the first intermediate in the aqueous cleavage of the Si-P bond of SiF3-PH2 (a cluster model of phosphorus-doped silicon) by HF2⁻ (3 further explicit waters, etchant at 1 mol/L, associative path; at this point: adduct) was studied in ωB97M-V/SMD//B3LYP-D4, where its Si-P Wiberg bond order (bond to the leaving group) equals 0.90, its intrinsic atomic orbital charge on the central Si equals 1.78 e and its intrinsic atomic orbital charge on the leaving P equals -0.22 e.